Computed values

We ran HSE06 on r2SCAN geometries on an In atom (neighbours O at 2.06, 2.07, 2.18, 2.22 and 2.27 Å; nearest metal Ga at 3.07 Å; 5.11 Å from the defect) at an O vacancy (charge +1; the missing O was bonded to 1 In, 2 Ga and 1 Zn; nearest metals Ga at 1.9 Å, Ga at 2.1 Å, In at 2.3 Å, Zn at 2.5 Å and Ga at 2.9 Å) in amorphous InGaZnO4 of low density (4.75 g/cm³) (remark: not checked against measurements; a learned potential made the glass; this method's Ga and In couplings were 30 to 70% too small in two measured radicals; the isotropic part lacks core polarization; this form is never the stable one in HSE06) and found that its isotropic ¹¹⁵In HFCC is 145 MHz, its ¹¹⁵In hyperfine coupling tensor principal component (smallest in magnitude) is 142 MHz, its ¹¹⁵In HFCC (intermediate-magnitude principal component) is 143 MHz and its largest-magnitude principal value of the ¹¹⁵In hyperfine tensor is 150 MHz.
When an In atom (neighbours O at 2.10, 2.16, 2.20 and 2.37 Å; nearest metal Zn at 2.94 Å; 1.84 Å from the defect) with the most spin in its sphere at an O vacancy (charge +1; the missing O was bonded to 2 In and 2 Zn; nearest metals In at 1.8 Å, Zn at 2.0 Å, In at 2.6 Å, Zn at 3.0 Å and Zn at 3.0 Å) in In-Zn-O in the amorphous phase (In:Zn at. ratio 1:2) is calculated with LAK on r2SCAN geometries (remark: not checked against measurements; a learned potential made the glass; the isotropic part lacks core polarization; this form is never the stable one in HSE06), the isotropic ¹¹⁵In HFCC is 2796 MHz, the ¹¹⁵In hyperfine coupling tensor principal component (smallest in magnitude) is 2704 MHz, the ¹¹⁵In HFCC (intermediate-magnitude principal component) is 2711 MHz and the largest-magnitude principal value of the ¹¹⁵In hyperfine tensor is 2974 MHz.
When an In atom (neighbours O at 2.05, 2.12, 2.15 and 2.24 Å; nearest metal Ga at 3.06 Å; 1.89 Å from the defect) with the most spin in its sphere at an O vacancy (charge +1; the missing O was bonded to 4 In; nearest metals In at 1.9 Å, In at 2.1 Å, In at 2.3 Å, In at 2.5 Å and Ga at 3.4 Å) in In-Ga-O in the amorphous phase (In:Ga at. ratio 2:1) is calculated with HSE06 on r2SCAN geometries (remark: not checked against measurements; a learned potential made the glass; it may ionize in a larger cell; this method's Ga and In couplings were 30 to 70% too small in two measured radicals; the isotropic part lacks core polarization; this form is never the stable one in HSE06), the isotropic ¹¹⁵In HFCC is 1541 MHz, the ¹¹⁵In hyperfine coupling tensor principal component (smallest in magnitude) is 1505 MHz, the ¹¹⁵In HFCC (intermediate-magnitude principal component) is 1506 MHz and the largest-magnitude principal value of the ¹¹⁵In hyperfine tensor is 1613 MHz.
When an In atom (neighbours O at 2.12, 2.16, 2.20, 2.27 and 2.45 Å; nearest metal Ga at 3.15 Å; 2.01 Å from the defect) with the most spin in its sphere at an O vacancy (charge +1; the missing O was bonded to 2 In and 2 Ga; nearest metals In at 2.0 Å, In at 2.4 Å, Ga at 2.4 Å, Ga at 2.7 Å and Zn at 3.1 Å) in a-In–Ga–Zn–O with cation ratio In:Ga:Zn = 2:3:1 is calculated with r2SCAN (remark: not checked against measurements; a learned potential made the glass; it may ionize in a larger cell; this method's Ga and In couplings were 30 to 70% too small in two measured radicals; the isotropic part lacks core polarization; this form is never the stable one in HSE06), the isotropic ¹¹⁵In HFCC is 3098 MHz, the ¹¹⁵In hyperfine coupling tensor principal component (smallest in magnitude) is 3032 MHz, the ¹¹⁵In HFCC (intermediate-magnitude principal component) is 3036 MHz and the largest-magnitude principal value of the ¹¹⁵In hyperfine tensor is 3226 MHz.